Formula & Symmetry & Functional & Result \\
\hline
Sr5Sn2Sb & I4/mcm & DFT-r2SCAN & energy above hull 6 meV/atom; cohesive energy 3.17 eV/atom; density 4.47 g/cm³; formation energy with spin-orbit coupling -0.911 eV/atom \\
monoclinic intermetallic In$_{2}$Al & #15 & DFT-r2SCAN & energy above hull 99 meV/atom \\
TaNb3Mn4 & P4/mmm & DFT-r2SCAN & energy above hull 47 meV/atom \\
orthorhombic F$_{2}$N$_{4}$NbSr$_{5}$ & #38 & DFT-r2SCAN & energy above hull 72 meV/atom; cohesive energy 4.84 eV/atom \\
monoclinic intermetallic ZnIn$_{6}$Sn & #12 & DFT-r2SCAN & energy above hull 92 meV/atom \\
orthorhombic intermetallic LaIn$_{6}$Bi & #65 & DFT-r2SCAN & energy above hull 119 meV/atom \\
tetragonal intermetallic Nb$_{4}$VMn$_{5}$ & #123 & DFT-r2SCAN & energy above hull 76 meV/atom \\
La7ReCl12 & R-3 & r2SCAN+rVV10 & energy above hull 66 meV/atom; cohesive energy 4.92 eV/atom; density 4.00 g/cm³; formation energy with spin-orbit coupling -2.243 eV/atom \\